First-principles data

[MS-B86bl] SrO2 (C2/c), +2.25% shear strain between [010] and [001] (remark: doubtful: the differences between the cells may be largely numerical noise or rounding): electron effective mass = 1.04 m_e
[GLLB-SC] Bi₄Sr₄K₂RbCs (I4mm, tetragonal): electron effective mass = 0.21 m_e
[hybrid DFT (HSE06)] C₆H₁₄F₂N₂O₁₀Sn₂ (P1̄, triclinic), pressure: 2 GPa (remark: doubtful): electron effective mass = 1.80 m_e
[r2SCAN+D3(BJ)] tetragonal SrSnO3 (I4/mcm): electron effective mass = 0.30 m_e
[HSE12] Li₂GeTe₃ (Cc, monoclinic): electron effective mass = 0.49 m_e
[DFT (LDA)] Hf₂GeSiO₈ (P4̄m2, tetragonal): electron effective mass = 0.61 m_e
[DFT (LDA)] GaSbSe₃ (Cc, monoclinic): electron effective mass = 0.38 m_e
[r2SCAN+D3(BJ)] La₂GeBr₂ (P3̄m1, trigonal): electron effective mass = 0.38 m_e